First-principles data

## V$_3$Ti$_2$C$_4$ in C2/m, no. 12
isotropic Eliashberg theory in r2SCAN results
superconducting transition temperature from isotropic Eliashberg theory: 0.8 K

## Ti4Rh7Si6 in Im-3m
r²SCAN results
λ⟨ω²⟩ (r2SCAN, with any SOC correction): 151 meV²
ω$_{ln}$: 15.1 meV